{"compound": "NaCd2InSe4", "space_group": "I-42m", "method": "LDA", "electron effective mass m* [m_e]": 0.11}
{"compound": "SrLa2S2H4", "space_group": "I4/mmm", "method": "r²SCAN+D3(BJ)-ATM", "remark": "doubtful", "electron effective mass m* [m_e]": 1.06}
{"compound": "LiBC4P4", "space_group": "P-43m", "method": "r²SCAN", "electron effective mass m* [m_e]": 8.22}
{"compound": "GeSnTeSe", "space_group": "Cm", "method": "TASK", "electron effective mass m* [m_e]": 0.19}
{"compound": "Sc2GaAlN4", "space_group": "I-4", "method": "BEEF-vdW", "electron effective mass m* [m_e]": 2.19}
{"compound": "Cs2Li2ZrSe4", "space_group": "C222", "method": "r²SCAN+D3(BJ)-ATM", "electron effective mass m* [m_e]": 1.08}
{"compound": "ScSeCl", "space_group": "Pmmn", "method": "AK13", "electron effective mass m* [m_e]": 1.39}
{"compound": "In2GaBSbP3", "space_group": "Pmm2", "method": "HSE06", "remark": "doubtful", "electron effective mass m* [m_e]": 0.14}
{"compound": "Na3AuSe2", "space_group": "R-3c", "method": "HSE06", "electron effective mass m* [m_e]": 0.35}
{"compound": "Mg2PbSnSe4", "space_group": "Pmm2", "method": "SCAN+rVV10", "electron effective mass m* [m_e]": 0.20}
{"compound": "LiLu2TaO6", "space_group": "P21/c", "method": "LDA", "electron effective mass m* [m_e]": 1.20}
{"compound": "Al4PAsSb2", "space_group": "Amm2", "method": "PBEsol", "electron effective mass m* [m_e]": 0.17}
{"compound": "LiZrNO", "space_group": "P-6m2", "method": "WC", "electron effective mass m* [m_e]": 0.53}
{"compound": "BaAsH", "space_group": "P21/m", "method": "rSCAN", "electron effective mass m* [m_e]": 0.45}
{"compound": "MgCdZn2O4", "space_group": "Pmm2", "method": "LDA", "electron effective mass m* [m_e]": 0.17}
{"compound": "Mg3BiI3", "space_group": "Pm", "method": "HSE06", "electron effective mass m* [m_e]": 0.20}
{"compound": "YHSSe", "space_group": "P21/m", "method": "LDA", "electron effective mass m* [m_e]": 0.97}
{"compound": "Pb2Ge2SeTe3", "space_group": "R-3m", "method": "r²SCAN+rVV10", "remark": "doubtful", "electron effective mass m* [m_e]": 0.11}
{"compound": "KTlLi4Nb2S8", "space_group": "Pm", "method": "HSE06", "electron effective mass m* [m_e]": 1.66}
{"compound": "Cu2GaBTe2Se2", "space_group": "C2", "method": "PBEsol", "electron effective mass m* [m_e]": 0.21}
{"compound": "Cu2TeI6", "space_group": "R-3", "method": "r²SCAN+D4", "electron effective mass m* [m_e]": 0.50}
{"compound": "Ba2LuFeO6", "space_group": "Fm-3m", "method": "r²SCAN-L", "remark": "not the ground state", "electron effective mass m* [m_e]": 0.85}
{"compound": "Sr3As2P", "space_group": "P-62m", "method": "HISS+SOC", "electron effective mass m* [m_e]": 0.21}
{"compound": "Mg2In3GaO8", "space_group": "R-3m", "method": "LDA", "electron effective mass m* [m_e]": 0.26}